ZrO2 (polar orthorhombic, Pca2_1) with Ca on 3.12% of cation sites and O-site vacancies of which 1.56% of O sites are compensating and 3.12% uncompensated, stress-free, one quasi-random Zr31CaO61 cell, uniform polarization reversal with the polar and spacer layers swapping roles by DFT-r2SCAN (remark: the same calculation in r2SCAN+rVV10 missed its lab check; an electronic state is unsure; real films switch at far lower fields) → intrinsic Ec from the steepest slope of the path (forward) 7.1 MV/cm, backward intrinsic coercive field (maximum-slope estimate from the switching path) 3.1 MV/cm
reaction AlH3(N(CH3)3)* → AlH2(N(CH3)3)* + H* on Al/Rh-terminated RhAl(110) precovered with 5.9 Cl per nm², 1.01 nm² cell by rev-vdW-DF2 (remark: the layer rearranges into a higher form than its reference, and a lower one may exist) → r(Al···H) of the scissile bond in the transition structure 2.54 Å, magnitude of the TS imaginary frequency with the slab atoms held fixed 446 cm⁻¹, net QTAIM charge on the adsorbate in the transition state 0.78 e, ZPE correction to Ea,fwd -0.06 eV
regular Si–Si bond carrying 2 additional Cl atoms, near the SiO2/Si(001) interface (structural model 2), 1.9 Å into the Si from interface 1 by DFT-HSE06 (remark: one site in one model; the defect moves or rebonds away from this site; its rebonding leaves an atom further out short of a bond; not checked against measurements) → energy released on binding 2 free Cl atoms at constant charge +2 4.62 eV, energy released on binding 2 free Cl atoms at constant charge +1 4.76 eV
a-GaZnO (Ga:Zn = 1:2), Zn atom (bonded to 4 O; to 5 O without the defect; 2.96 Å from the defect) at interstitial H (charge -1; as H on metal; nearest metals Zn at 1.7 Å, Ga at 1.7 Å, Zn at 2.7 Å, Zn at 3.0 Å and Zn at 3.1 Å) by LAK on r²SCAN geometries (remark: such values missed their lab check; a learned potential made the glass; usually not the lowest form at this charge; the sign means little, as η is near 1) → C_Q (e²qQ/h) of ⁶⁷Zn -8.3 MHz